First-principles data

Within HSE06 hybrid DFT, the H interstitial complexed with the H interstitial in α-quartz SiO₂ [No. 154] (charge -1, spin 1/2, about C2 symmetry, nucleus: O with 2 Si at 1.58 to 1.69 Å, 2.61 Å from the atom with the most spin, mean of 2 alike) (remark: this charge is never the stable one) is found to have an atomic p spin population ρp (PAW sphere) of 0.015 electrons.